Computed values

A Zn atom (neighbours O at 1.88, 1.91, 2.08 and 2.39 Å; nearest metal Zn at 3.08 Å; 2.67 Å from the defect) at interstitial H (charge +1; as a hydroxyl; nearest metals Zn at 2.6 Å, Ga at 2.6 Å, Zn at 2.7 Å, In at 2.8 Å and In at 3.2 Å) in amorphous InGaZnO4 (cooled at 3 K/ps) was studied in HSE06 ΔSCF on r2SCAN geometries (remark: not checked against measurements; a learned potential made the glass; includes a lasting rearrangement of the glass; without the cell's charged background, about 0.2 eV higher per unit of positive charge), where its Zn 2p XPS binding energy shift vs. the mean over Zn atoms in the defect-free film equals 0.73 eV.